We ran r²SCAN on r²SCAN+rVV10 geometries on a surface Zn atom (bonded to 3 O, and to N of the adsorbate; 0.3 Å above the adsorbate-free surface's top heavy atom) beside the adsorbed product of the step SiH3* → SiH2* + H* (earlier: SiH3(NiPr2) dissociates at its bond to NiPr2) on clean (101̄0) surface of wurtzite ZnO (surface coverage 0.75 nm⁻²) (remark: the product may have lower forms) and found that its Q_Bader of Zn (ground state) is 1.26 e and its Bader charge on core-ionised Zn, counting the hole's positive charge is 1.77 e.